Simulation summary

With DFT (r2SCAN), we obtain for Zn4PoSe3(102) surface (space group I-42m) a surface energy of 0.33 J/m2.

With hybrid DFT (HSE06), we obtain for Bi5La3O12 (space group I-43m) a calculated minimum vertical gap between the valence and conduction bands of 3.91 eV.

With r2SCAN, averaged at 300 K, over all directions, we obtain for tsumgallite (GaO2H) an avg. m_h* of 4.28 m_e.

With the study of doping limits (r2SCAN+rVV10, against HSE06's band edges), we obtain for MgKAs (space group P4/nmm) a p-type pinning level E_pin − E_VBM of -0.55 eV, an n-type doping limit (E_CBM − E_F) of -0.45 eV and a larger of the doping-limit offsets E_C − E_lim(n) and E_lim(p) − E_V of -0.45 eV.